## gas-phase reaction In(iPr-amd) + H2O → In(OH) + HiPr-amd, iPr-amd: N,N'-diisopropylacetamidinato
transition-state theory on CCSD(T)//PBE0-D3(BJ) results
remark: not checked against measurements; the saddle lies below the separated products; the reactants first form a complex; the barrier from the reactants' complex may be much higher
log10 k_eff (s⁻¹) per molecule at 100 Pa co-reactant pressure and 200 °C: 3.0
log10 k_eff (s⁻¹) per molecule at 100 Pa co-reactant pressure and 300 °C: 2.8
log10 k_eff (s⁻¹) per molecule at 100 Pa co-reactant pressure and 400 °C: 2.6

## a-InGaZnO (In:Ga:Zn = 1:1:2), O atom (bonded to 1 Ga and 2 Zn; 2.40 Å from the defect) at interstitial H (charge +1; as a hydroxyl; nearest metals Ga at 2.4 Å, Zn at 2.6 Å, Zn at 2.8 Å, Ga at 2.8 Å and In at 3.0 Å)
LAK on r2SCAN geometries results
remark: such values missed their lab check; a learned potential made the glass
oxygen-17 quadrupolar coupling C_Q: 4.87 MHz

## zinc-blende InP, point defect H_P, neutral, H relaxed off the site, like an interstitial beside a vacancy
PBEsol (partly with r2SCAN force constants) + T-matrix results
remark: not checked against measurements
resonance frequency for phonon scattering: 2.9 THz

## one Cu atom adsorbed on (2×1)-O/Mo(110) with 1/2 ML O at 3-fold hollow sites
RPBE results
remark: the same calculation in r2SCAN+rVV10 missed its lab check on metal adatoms
energy change on adsorbing an isolated atom on the surface (negative if bound): -2.149 eV

## amorphous InGaZnO4 of low density (5.53 g/cm³), O atom (bonded to 3 In; 3.28 Å from the defect) at interstitial H (charge +1; as a hydroxyl; nearest metals Zn at 2.5 Å, Zn at 2.5 Å, In at 2.8 Å, Zn at 3.4 Å and In at 3.5 Å)
HSE06 on r2SCAN geometries results
remark: such values missed their lab check; a learned potential made the glass
oxygen-17 quadrupolar coupling C_Q: 3.90 MHz

## H interstitial near the Al2O3/GaN(0001) interface, 3.7 Å into the amorphous Al2O3 from interface 1, the Ga face, (0001), of GaN against Al2O3, bonded to 1 O at charge +1, bonded to 2 Al at charge -1, Fermi level at the VBM of GaN, against H2 molecules
HISS results
remark: one site in one model; its depth differs with its charge; not checked against measurements
E^f (q = +1): -2.62 eV

## interstitial Zn atom in a-SiO2 with an OH:Si ratio of 1:6, charge 0, mean over cells' lowest sites
DD-PBE0 on r2SCAN geometries results
remark: not checked against measurements; the glass is a bond-switching model
dissolution energy with respect to a free Zn atom: -0.63 eV

## BN (F-43m), nearest-neighbor H_i–C_N pair, in its lowest form at each charge
hybrid DFT (HSE06) results
remark: not checked against measurements
formation energy relative to the unstrained crystal at -1.5% hydrostatic volume strain, defect charge 0: 145 meV
formation energy relative to the unstrained crystal at +1.5% hydrostatic volume strain, defect charge 0: -142 meV
strain-induced change in formation energy of the defect in charge state 0, most favourable orientation, (001) biaxial strain of -2%: 270 meV
strain-induced change in formation energy of the defect in charge state 0, most favourable orientation, (001) biaxial strain of +2%: -357 meV
strain-induced shift in formation energy for the lowest-energy defect orientation, uniaxial stress along [110], -1% strain, q = 0: 68 meV
strain-induced shift in formation energy for the lowest-energy defect orientation, uniaxial stress along [110], +1% strain, q = 0: -112 meV

## gaseous SnCl3(NEtMe), name: trichloro(ethylmethylamido)tin
ωB97X-D3(BJ) results
Hirshfeld charge on Sn: 0.58 e
least positive Hirshfeld charge at a single Cl center: -0.18 e
most positive Hirshfeld charge on a single Cl atom: -0.17 e
Hirshfeld partial charge on the ethylmethylamino group: -0.06 e

## hydroxylated monoclinic ZrO2(-111), with 4.5 bridging OH per nm², reaction O-H* + Ru(EtCp)2 → O-Ru(EtCp)* + EtCpH (Ru(EtCp)2 = bis(ethylcyclopentadienyl)ruthenium) at a full inhibitor layer of butanethiol (bound by BuSH + OH* → C4H9S* + H2O; 3.0 per nm²), less one molecule per cell,, 1.33 nm² cell, gas at 10 Pa
transition-state theory on HSE06-D3(BJ)//r2SCAN+rVV10 results
remark: not checked against measurements; from a constrained structure, not a true saddle; other bonds change too; with estimated vibrations
log10(k_rev/s⁻¹) at 250 °C: 11.7

## the gas-phase dissociative electron attachment e⁻ + EtNH2 → CH3CHNH2 + H⁻, parent molecule: ethylamine
B2GP-PLYP-D3(BJ)//ωB97X-D3(BJ) results
remark: not checked against measurements
thermodynamic threshold energy at 0 K: 3.26 eV

## gaseous Sb(NH2)2⁻, anion of: diamidoantimony
ωB97M-V//ωB97X-D3(BJ) results
spin multiplicity of the ground state: 1

## the reactant complex of the gas-phase ligand exchange Mo(CH2CHCH2)Cp(CO)2 + AlCl3 → MoCpCl(CO)2 + Al(CH2CHCH2)Cl2, singlet
r2SCAN-D4//ωB97X-D3(BJ) results
remark: not checked against measurements
298 K enthalpy referenced to the isolated reactants: -106.3 kJ mol⁻¹

## MgCl2(10-14) surface, ligand transfer Cl* + H(Me2amd) → Me2amd* + HCl (Me2amd = N,N'-dimethylacetamidinate), which hands Me2amd to a top Mg atom (originally bonded to 5 Cl), 1.56 nm² cell
HSE06-D3(BJ)//r2SCAN+rVV10 results
remark: r2SCAN+rVV10 missed its lab check on barriers; a lower path may exist; the saddle may be that of another motion
forward activation barrier starting from the adsorbed reactant: 2.18 eV
transition-state energy vs. reactants at infinite separation: 0.71 eV
reverse reaction barrier with the products still adsorbed: 0.28 eV

## O-site Cl dopant in amorphous InGaZnO (In/Ga/Zn = 5/1/6), Fermi level at the conduction band minimum, against ½Cl2 and ½O2
HSE06 (relaxed in HSE06) results
remark: a learned potential made the glass; not checked against measurements; the sites that gave a value needn't be typical; some sites trap no further electrons; some of its traps are shallow in r2SCAN, and may ionise in a larger cell
root-mean-square deviation of the formation energy from its site average, charge -1: 0.65 eV

## hydroxylated α-Al2O3 substrate, (0001) face, bridging OH site density 15.3 nm⁻², reaction O-H* + O-GaEt2* → (O)2GaEt* + C2H6 (later ligand exchange; following O-H* + GaEt3 → O-GaEt2* + C2H6; the grafted Ga is bonded to one O and one OH of the surface), 1.37 nm² cell
transition-state theory on ωB97M-V//r2SCAN+rVV10 results
remark: r2SCAN+rVV10 missed its lab check on barriers
log10 of the rate constant in s⁻¹ at 100 °C: -2.6
log10 of the rate constant in s⁻¹ at 200 °C: 0.6
log10 of the rate constant in s⁻¹ at 300 °C: 2.7
log10 of the rate constant in s⁻¹ at 400 °C: 4.2